First-principles data

a-InGaZnO4 at a low density of 5.24 g/cm³, Ga atom (bonded to 4 O; 2.59 Å from the defect) at an O vacancy (charge +2; the missing O was bonded to 2 Ga and 1 Zn; nearest metals Ga at 2.2 Å, Zn at 2.3 Å, Ga at 2.6 Å, Zn at 3.0 Å and Ga at 3.3 Å) / r²SCAN (remark: such values missed their lab check; a learned potential made the glass; the structure isn't a minimum in HSE06; includes a lasting rearrangement of the glass) / ⁷¹Ga quadrupolar coupling constant C_Q: 34.7 MHz / η (EFG): 0.37